r²SCAN run on NiLaAs (P6_3/mmc) finished: softest optical mode frequency at q = 0 (negative if unstable) = 78.10 1/cm
GGA-PBEsol run on Al3Rh (P6_3/mmc) finished: softest optical mode frequency at q = 0 (negative if unstable) = 87.55 1/cm
PET-OMAD-S (machine-learned potential) run on Ta5Sc (P-62m) finished: softest optical mode frequency at q = 0 (negative if unstable) = 63.77 1/cm
GGA-PBEsol run on monoclinic Cu2GeS3 (Cc), +1.5% biaxial strain in the (010) plane, other dimensions held finished: softest optical mode frequency at q = 0 (negative if unstable) = 68.30 1/cm
PET-OMat-S (machine-learned potential) run on Ga2NiSe4 (P-42m) finished: softest optical mode frequency at q = 0 (negative if unstable) = 67.22 1/cm
HSE run on CuPt2Mg3 (Cmmm) finished: softest optical mode frequency at q = 0 (negative if unstable) = 78.31 1/cm
PET-OMAD-S (machine-learned potential) run on AlZnMg6 (Pm-3) finished: softest optical mode frequency at q = 0 (negative if unstable) = 80.43 1/cm
GGA-PBEsol run on Al3InP4 (R3m) finished: softest optical mode frequency at q = 0 (negative if unstable) = 56.25 1/cm, orientation-averaged phonon thermal conductivity at room temperature = 30.10 W/(m K), 300 K lattice thermal conductivity (LTC) transverse to the c axis = 38.56 W/(m K), direction-averaged lattice contribution to the thermal conductivity at room temperature with every element isotopically pure = 30.16 W/(m K)
GFN1-xTB (tight binding) run on SiC (Cmmm) finished: softest optical mode frequency at q = 0 (negative if unstable) = 243.2 1/cm
vdW-DF-cx run on PtHfSrAs2 (I-4m2) finished: softest optical mode frequency at q = 0 (negative if unstable) = 41.31 1/cm
MACE-MPA-0 (machine-learned potential) run on BaY2Se3 (P-3m1) finished: softest optical mode frequency at q = 0 (negative if unstable) = 73.54 1/cm
GGA-PBEsol run on BiLaRb2Te4 (P2/m) finished: softest optical mode frequency at q = 0 (negative if unstable) = 31.04 1/cm, mean clamped-ion dielectric constant = 8.180, long-wavelength index of refraction (isotropic average) = 2.860
HSE run on AgPt2Ta (I4/mmm) finished: softest optical mode frequency at q = 0 (negative if unstable) = 114.5 1/cm
r²SCAN run on IrNb7 (I4/mmm), in the unit cell of V7Ir finished: softest optical mode frequency at q = 0 (negative if unstable) = 173.4 1/cm
GGA-PBEsol run on NbCsO3 (R3m), in the unit cell of TlNbO3 finished: softest optical mode frequency at q = 0 (negative if unstable) = 173.0 1/cm
r²SCAN run on Mo2CaO4 (I4_1/amd) finished: softest optical mode frequency at q = 0 (negative if unstable) = -176.3 1/cm
r²SCAN run on Zn7S3Te4 (Imm2), shear strain of +4.5% between the [001] and [100] directions finished: softest optical mode frequency at q = 0 (negative if unstable) = 37.91 1/cm
SOGGA run on HgCu2SiSTe2Se (Cm) finished: softest optical mode frequency at q = 0 (negative if unstable) = 20.47 1/cm
GGA-PBEsol run on Nb4CN (C2/m) finished: softest optical mode frequency at q = 0 (negative if unstable) = 157.2 1/cm, total EPC strength λ = 0.418, mean free path of electrons at room temperature = 6.665 nm
SOGGA run on Zr2Ti2GeSi (P4mm) finished: softest optical mode frequency at q = 0 (negative if unstable) = 133.3 1/cm
MACE-MPA-0 (machine-learned potential) run on HgRuSr2O6 (C2/m) finished: softest optical mode frequency at q = 0 (negative if unstable) = 53.16 1/cm
PET-OMat-S (machine-learned potential) run on CoAuBi3 (P21/m) finished: softest optical mode frequency at q = 0 (negative if unstable) = 29.01 1/cm
r²SCAN run on GaV3O8 (Cm), uniaxially strained by -3.6% along [010], zero transverse strain finished: softest optical mode frequency at q = 0 (negative if unstable) = 125.8 1/cm
PET-OMat-S (machine-learned potential) run on Pb2CdSnSe4 (R3m) finished: softest optical mode frequency at q = 0 (negative if unstable) = 29.16 1/cm